DFT results

Crystal, Space group, System, Theory, Remark, Result
MgLa2CoC, P4/mmm, -, HSE, -, C33 250.2 GPa; C44 38.85 GPa; Poisson's ratio (Voigt–Reuss–Hill average) 0.295; polycrystalline longitudinal elastic wave velocity v_l 4.746 km s⁻¹; polycrystalline shear wave velocity 2.559 km s⁻¹; θ_D^el 304.9 K
LiBa2CuAs2, P-6m2, -, r²SCAN, -, C33 79.31 GPa; C44 32.50 GPa; Poisson's ratio (Voigt–Reuss–Hill average) 0.214; polycrystalline longitudinal elastic wave velocity v_l 4.173 km s⁻¹; polycrystalline shear wave velocity 2.516 km s⁻¹; θ_D^el 278.5 K
ordered In0.5Al1.5NP, Cmm2, -, PET-OMAD-S (machine-learned potential), without LO-TO splitting, highest optical phonon frequency at Γ 545 cm-1
BaPd2Ga, R-3m, "-1.5% (0001) biaxial strain, out-of-plane dimension fixed", r²SCAN, -, mean distance to the closest neighbouring atom 2.761 Å; first-shell Ba bond distance (max.) 3.760 Å
Pt5PbGe, P4/mmm, -, GGA-PBEsol, -, C33 276.8 GPa; C44 62.18 GPa; Poisson's ratio (Voigt–Reuss–Hill average) 0.358; polycrystalline longitudinal elastic wave velocity v_l 4.022 km s⁻¹; polycrystalline shear wave velocity 1.893 km s⁻¹; θ_D^el 248.6 K
Ar, R-3m, -, PET-OMAD-S+D3(BJ) (machine-learned potential), -, cell volume per atom 38.9 Å³/atom
La4PdPt3Si4, P1, Cm order, r²SCAN, -, density of electronic states g(E) within roughly 0.4 eV on either side of the Fermi level 0.601 states/eV per atom; energy relative to the C2 ordering 0.420 meV/atom
Pt10InPb, Pmmm, -, GGA-PBEsol, without LO-TO splitting, highest optical phonon frequency at Γ 188 cm-1
C24H10F24N10Rh2, P-1, -, rVV10, -, heat of formation -0.75 eV atom⁻¹
ordered Mg0.25Zn0.75Se0.125S0.125Te0.75, Cm, constrained to the Cd2Zn6SeSTe6 lattice, GGA-PBEsol, -, conduction-band effective mass 0.11 mₑ
ZrPt5Ag2, I4/mmm, constrained to the ZrPt5Cu2 lattice, SevenNet-l3i5 (machine-learned potential), -, incompressibility 289 GPa
yttrium orthoarsenate, P21/c, -, TASK, -, conduction-band effective mass 0.54 mₑ
Na4SeO5, I4, -, GGA-PBEsol, -, heat of formation -1.39 eV atom⁻¹
Rh8Cu, I4/mmm, at a pressure of 4 GPa, DFT-LDA, -, calculated electronic band gap 0.00 eV
LaCdPSe, R-3m, on the lattice of LaCdPS, SevenNet-0 (machine-learned potential), -, Voigt–Reuss–Hill shear modulus 20.53 GPa; Young's modulus (Voigt–Reuss–Hill average) 56.30 GPa; C11 106.4 GPa; C12 71.19 GPa; C13 60.35 GPa; C33 76.81 GPa
wurtzite-stannite CZGeS, -, -1.6% uniaxial strain parallel to [010], GGA-PBEsol, -, cell volume per atom 18.2 Å³/atom